Computed values

Si2N2O (Cmc21), Al on Si's site next to Al on Si's site, charge 0, spin 1, about C1 symmetry, nucleus: Al with 1 O at 1.70 Å and 3 N at 1.81 to 1.87 Å, part of the defect, 1.87 Å from the atom with the most spin / r²SCAN on HSE06 geometries (remark: the isotropic part lacks core polarization) / isotropic ²⁷Al hyperfine coupling a: -12.4 MHz / axial ²⁷Al hyperfine coupling b (A∥ = a + 2b): -0.24 MHz
B_i in the amorphous HfO2 plus amorphous SiO2 stack between TiN(001) electrodes, with an excess O areal density of 1.7 nm⁻², 1.5 Å from the electrode's outer plane at interface 1 (with the amorphous HfO2), 8.6×10¹³ per cm² / DFT-r2SCAN (remark: one site in one model; includes a wider rearrangement of the stack; only its sign was checked against measurements) / shift of the electron barrier (positive if the effective work function rises): -0.46 eV
a-SiO2 with 2.1 OSiMe3/nm² and 2.1 OH/nm², etch step (*O)3Si(OH) + HF(g) + NH3(g) → (*O)2SiF(OH) + *OH + NH3(g) (HF breaking the Si-O back bond, with NH3 as the proton's relay), at the Si that starts bonded to O at 1.60, O at 1.61, O at 1.62 and O at 1.65 Å, whose 1.61 Å bond breaks, 1.45 nm² cell / transition-state theory on rev-vdW-DF2//r²SCAN+rVV10 (remark: r2SCAN+rVV10 missed its lab check on barriers; a lower path may exist; a proton is already shared or passed in the adsorbed state; one patch of a glass that a learned potential made; one site of one small amorphous model; the products lie above the transition state) / log10 of the rate constant of crossing the barrier in s⁻¹ (from the adsorbed state, 25 °C): -14.5 / log10 of the rate constant of crossing the barrier in s⁻¹ (from the adsorbed state, 250 °C): -2.5 / log10 of the rate constant of crossing the barrier in s⁻¹ (from the adsorbed state, 600 °C): 4.0
Ga_Ti defect 0.4 Å beneath the Si/Ti-terminated (210) surface of TiSi, axes b < c < a / rev-vdW-DF2 / height of Ga above the clean surface's top atoms: -0.33 Å / displacement of Ga from the lattice site: 0.18 Å / distance from Ga to the nearest Si: 2.53 Å / distance from Ga to the nearest Ti: 3.04 Å / Bader charge of Ga: 0.16 e / largest displacement of a host atom: 0.11 Å
N on Si's site near the interface of SiO2 on Si(001), 1.4 Å into the Si from interface 2, at a site bonded to 4 Si / TASK (remark: one site in one model; one charge is only metastable; the same calculation in HSE06 missed its lab check) / transition level above valence band of Si (+1/0): -0.07 eV
reaction 5 MoH2Cp2(g) + 3 SiCl4(g) + 28/3 H2(g) → Mo5Si3(s) + 50/3 CH3CCH(g) + 12 HCl(g) / rev-vdW-DF2 (remark: this method missed its lab check, putting depositions too far uphill) / electronic reaction energy: 27.43 eV / reaction free energy with each gas at 1 bar (200 °C): 16.00 eV / reaction free energy with each gas at 1 bar (300 °C): 13.56 eV / reaction free energy with each gas at 1 bar (400 °C): 11.16 eV
bare (111)-oriented platinum surface, ordered monolayer of the sulfonic acid C6H6O3S (R-SO3H → RSO3* + ½ H2, R = phenyl) / r²SCAN+rVV10 on rev-vdW-DF2 geometries (remark: this kind of calculation missed its lab check; at one density or more, includes a rearrangement of the surface) / packing density with the lowest energy per molecule (out of 3.75, 4.28 and 5): 5.00 molecules/nm²
layered hexagonal (held flat) GaN with Mg on 16.7% of the cation sites and Zr on 16.7% of the cation sites, clamped to the wurtzite phase's (0001) plane at -2% biaxial strain, one quasi-random Ga32Mg8Zr8N48 cell / DFT (LDA) (remark: not checked against measurements) / lattice constant a: 3.195 Å / lattice constant c: 5.057 Å
Cl(ads) on the Mo (100) facet, 1.3 Cl atoms/nm², most stable site / rev-vdW-DF2 / height of Cl above the clean surface's top atoms: 2.14 Å / distance from Cl to the nearest Mo: 2.49 Å / Bader charge of Cl: -0.61 e
amorphous In-Ga oxide (In:Ga = 2:1), O atom (of a hydroxyl; neighbours Ga at 2.09 Å (which has 6 O), In at 2.14 Å (4 O), In at 2.26 Å (6 O); H at 0.990 Å; 0.99 Å from the defect) at two interstitial H from a split H2 (charge 0; as one H on metal and a hydroxyl; the metals nearest to either H are In at 1.8 Å, Ga at 2.6 Å, In at 2.7 Å, In at 2.7 Å and In at 2.8 Å) / r²SCAN ΔSCF (remark: a learned potential made the glass) / core-level O 1s binding-energy shift (relative to its element's mean in the defect-free film): 1.77 eV
β-Ga2O3 (C2/m), Nb on Ga's site, octahedral Ga site, charge +1, 1 unpaired electron, no free-carrier scattering, averaged over directions / PBEsol (partly with r²SCAN force constants) + T-matrix and Boltzmann transport (remark: the same calculation in r2SCAN missed its lab check on dopants that give free carriers; the defect's scattering is probably a little low; leaves out scattering by the defect's spin or reorientation) / lattice thermal conductivity at 300 K (1e17 defects/cm³): 17.0 W/(m K) / lattice thermal conductivity at 300 K (1e18 defects/cm³): 16.9 W/(m K) / lattice thermal conductivity at 300 K (1e19 defects/cm³): 16.8 W/(m K) / lattice thermal conductivity at 300 K (1e20 defects/cm³): 15.5 W/(m K) / lattice thermal conductivity at 300 K (1e21 defects/cm³): 10.7 W/(m K)
HfZrO4 (Pc), F_O-Sr_Hf associate, polar orthorhombic phase, Hf and Zr in alternate (001) planes, charge 0, spin 1/2, on the O site with 2 Hf and 1 Zr at a mean 2.11 Å, about C1 symmetry, nucleus: Zr with 7 O at 2.06 to 2.21 Å, 3.18 Å from the atom with the most spin / DFT-HSE06 (remark: this charge is never the stable one; the defect's images may have set the spin's place) / quadrupole coupling eQVzz/h of ⁹¹Zr: 19.7 MHz / field-gradient asymmetry η: 0.23 / net spin on the atom (in its Voronoi cell): -0.007 electrons / net s spin on the atom (in its PAW sphere): -0.001 electrons / net d spin on the atom (in its PAW sphere): -0.005 electrons
amorphous In-Zn oxide (In:Zn = 1:5), O atom (bonded to 1 In and 3 Zn; 3.78 Å from the defect) at an O vacancy holding one H (charge -1; as H on metal; the missing O was bonded to 1 In and 3 Zn; nearest metals Zn at 1.7 Å, Zn at 1.9 Å, In at 2.1 Å, Zn at 2.6 Å and Zn at 2.9 Å) / HSE06 on r²SCAN geometries (remark: such values missed their lab check; a learned potential made the glass; it may ionize in a larger cell; metals trap two of the electrons, and in HSE06 such forms are almost never as stable as charge +1) / quadrupole coupling C_Q of ¹⁷O: 1.81 MHz
zinc-blende GaAs, S_As-V_As associate, in the lowest form on its migration path / DFT-r2SCAN (remark: a rival form or path lies close; this method missed its lab check) / relaxation volume (charge -2, Fermi level at the valence band top): -10.9 Å³ / relaxation volume (charge -2, Fermi level at the conduction band bottom): -46.4 Å³
decomposition of chemisorbed or physisorbed CH3NH2 to surface-bound CH2NH2 and H on Si/Ti-terminated Ti5Si3(0001) / optB88-vdW//rev-vdW-DF2 (remark: not checked against measurements; the program warned about an electronic state) / reaction energy (each species adsorbed separately): -1.69 eV
Ti (P63/mmc), substrate-free layer, 0.23 nm thick, parallel to the (0001) plane, 1 atomic layer / DFT-r2SCAN (remark: magnetic here, unlike the bulk, perhaps spuriously) / density of states at the Fermi level: 1.37 states/(eV atom)
monoclinic HfO2 (P21/c), Nb on Hf's site next to Sc on Hf's site, charge -1, spin 1/2, about C1 symmetry, nucleus: O with 3 Hf at 2.15 to 2.26 Å and 1 Nb at 2.17 Å, 2.17 Å from the atom with the most spin / r²SCAN on HSE06 geometries / quadrupole coupling eQVzz/h of ¹⁷O: -1.02 MHz / net spin on the atom (in its Voronoi cell): 0.035 electrons
the gas-phase dissociative ionization e⁻ + MgCp(iPr) → MgCp + iPr⁺ + 2 e⁻ / ωB97M-V//ωB97X-D3(BJ) (remark: not checked against measurements) / thermochemical threshold energy at 0 K: 9.54 eV
C (Fd-3m), Cr_C defect, net spin 2 μB at charge 0 and 1 μB at charge -1 / DFT-r2SCAN (remark: such values missed their lab check) / relaxation energy (charge 0, from the geometry of charge -1): 0.03 eV / Huang Rhys factor (charge 0, from the geometry of charge -1): 0.35 / effective phonon energy (charge 0, along the 0/-1 configuration coordinate): 90 meV / relaxation energy (charge -1, from the geometry of charge 0): 0.03 eV / Huang Rhys factor (charge -1, from the geometry of charge 0): 0.35 / effective phonon energy (charge -1, along the 0/-1 configuration coordinate): 90 meV
amorphous multicomponent oxide with In, Ga and Zn cations in a mole ratio of 4:1:1, O atom (bonded to 2 In and 1 Zn; 2.39 Å from the defect) at an O vacancy holding one H (charge -1; as H on metal; the missing O was bonded to 4 In; nearest metals In at 1.8 Å, In at 2.1 Å, In at 2.5 Å, In at 2.5 Å and Ga at 3.4 Å) / DFT-r2SCAN (remark: not checked against measurements; a learned potential made the glass; it may ionize in a larger cell; metals trap two of the electrons, and in HSE06 such forms are almost never as stable as charge +1; without the cell's charged background, about 0.2 eV higher per unit of positive charge; with the core hole its sign may differ) / initial-state O 1s binding-energy shift (relative to its element's mean in the defect-free film): -0.63 eV / initial-state O 1s binding-energy shift (relative to the same atom without the defect): -0.28 eV
an O vacancy with added N near the interface of amorphous HfO2 on amorphous In2O3, 2.0 Å into the amorphous HfO2 from interface 1 / DFT-r2SCAN (remark: one site in one model; shallow levels aren't counted; the passivant doesn't stay bonded at the defect; the defect moves or rebonds away from this site; includes a wider rearrangement of the stack; a more oxidized form may be more stable) / stable charge with the Fermi level at the VBM of amorphous In2O3: 5 e / stable charge with the Fermi level at the CBM of amorphous In2O3: 4 e
IrCl(CO)3 + H2O2 → Ir(OOH)(CO)3 + HCl (gas-phase protonolysis) / transition-state theory with Eckart tunneling on r²SCAN-D4//ωB97X-D3(BJ) (remark: the same calculation in ωB97M-V missed its lab check on rates) / log10 of the rate constant in cm³ molecule⁻¹ s⁻¹ (100 °C, high-pressure limit): -21.2 / log10 of the rate constant in cm³ molecule⁻¹ s⁻¹ (200 °C, high-pressure limit): -19.8 / log10 of the rate constant in cm³ molecule⁻¹ s⁻¹ (300 °C, high-pressure limit): -19.0 / log10 of the rate constant in cm³ molecule⁻¹ s⁻¹ (400 °C, high-pressure limit): -18.3
Si-N bond cleavage in Si(NHSiH3)2(OH)-NHSiH3 (silicon nitride cluster model) by H2O2 in water, O-O bond of H2O2 retained, 3 further explicit waters, etchant at 1 mol/L, associative path / ωB97M-V/C-PCM//B3LYP-D4 (remark: this method missed its lab check) / Gibbs energy of the reactant complex relative to the separated reactants (25 °C): 26.7 kJ/mol / Gibbs energy of the first transition state relative to the separated reactants (Si-O forms, 25 °C): 96.5 kJ/mol / Gibbs energy of the intermediate relative to the separated reactants (adduct, 25 °C): 41.0 kJ/mol / Gibbs energy of the second transition state relative to the separated reactants (Si-N breaks, 25 °C): 41.5 kJ/mol / Gibbs energy of the product complex relative to the separated reactants (25 °C): 3.7 kJ/mol
Pd_n cluster (n = 5) adsorbed on a 1T-phase PtSe2 monolayer / r²SCAN+rVV10 (remark: this method missed its lab check; reactions weren't searched for, so a lower one may exist) / energy of a form that breaks surface bonds, relative to the lowest intact form: -1.92 eV
Ruddlesden-Popper Sr5Ti4O13 with 1 Ca for Sr in 2 formula units, stress-free, space group P1, the ideal Ruddlesden-Popper cell's axes a ≤ b / DFT (LDA) (remark: not checked against measurements) / lattice constant a: 3.847 Å / lattice constant b: 3.855 Å / lattice constant c: 35.232 Å / volume per formula unit: 261.24 Å³ / mean bond angle at the anions that join octahedra: 171.5 degrees / largest deviation of a cell angle from 90°: 0.2 degrees
substitutional indium (In_Al) near the interface in an amorphous Al2O3-on-InGaZnO4 stack, both layers amorphous, 0.4 Å into the amorphous Al2O3 from interface 2, at a site bonded to 4 O, Fermi level at the VBM of amorphous InGaZnO4, against tetragonal In and fcc Al / HISS (remark: one site in one model; a hybrid's energy for a metal is a doubtful reference; not checked against measurements) / formation energy (charge 0): 5.11 eV
hydroxylated monoclinic ZrO2(-111), with 4.5 bridging OH per nm², reaction O-H* + AlCl3 → O-AlCl2* + HCl (first ligand exchange), 1.33 nm² cell / RPBE//r²SCAN+rVV10 (remark: not checked against measurements) / reaction energy (from the separated reactants to the separated products): -1.11 eV
substitutional F at the O site in a-InGaZnO with In:Ga:Zn = 5:1:6, charge +1, as a fluoride ion, with F bonded to Zn at 2.07 Å, In at 2.28 Å, In at 2.32 Å / DFT-r2SCAN (remark: a learned potential made the glass) / highest harmonic wavenumber of the defect's atoms, with the host held: 337 cm-1 / Bader charge of that F: -0.80 e
rutile GeO2 (P42/mnm), V_O-H_i associate, charge +1, C2v symmetry, atom: the defect's H, with 3 Ge as neighbours / DFT-r2SCAN (remark: the H fills the vacancy) / on-site force constant (stiffest axis, with all other atoms held): 6.00 eV/Å² / on-site force constant (middle axis, with all other atoms held): 3.24 eV/Å² / on-site force constant (softest axis, with all other atoms held): 3.15 eV/Å² / harmonic zero-point energy with H less that with D: 56 meV
GaN (P63mc), ordered alloy formed by replacing 1 out of every 8 Ga atoms with B, wurtzite structure, neutral Ga7BN8 cell of symmetry P3m1, in tension along [0001], other stresses relaxed / DFT-r2SCAN / shortest B-N distance (among the unstrained crystal's neighbours, at the highest stress): 1.64 Å / longest B-N distance (among the unstrained crystal's neighbours, at the highest stress): 1.89 Å / shortest Ga-N distance (among the unstrained crystal's neighbours, at the highest stress): 1.92 Å / longest Ga-N distance (among the unstrained crystal's neighbours, at the highest stress): 2.12 Å
Ca2Pt2Cd (Immm) / DFT-HSE06 (remark: not checked against measurements) / product ρλ of resistivity and mean free path (constant mean free path, along a): 11.4 ×10⁻¹⁶ Ω m² / product ρλ of resistivity and mean free path (constant mean free path, along b): 14.6 ×10⁻¹⁶ Ω m² / product ρλ of resistivity and mean free path (constant mean free path, along c): 20.6 ×10⁻¹⁶ Ω m² / product ρλ of resistivity and mean free path (constant mean free path, averaged over directions): 14.6 ×10⁻¹⁶ Ω m²
amorphous In-Zn mixed oxide with a molar In-to-Zn ratio of 2:1, 96 O atoms, defect-free, quenched sample 5 / r²SCAN with semicore states (remark: such values missed their lab check; a learned potential made the glass) / mean size of the quadrupole coupling C_Q of ¹⁷O (over all): 2.74 MHz / mean size of the quadrupole coupling C_Q of ¹⁷O (over the 19 bonded to 3 metals): 4.46 MHz / mean size of the quadrupole coupling C_Q of ¹⁷O (over the 74 bonded to 4 metals): 2.31 MHz / mean size of the quadrupole coupling C_Q of ¹⁷O (over the 3 bonded to 5 metals): 2.48 MHz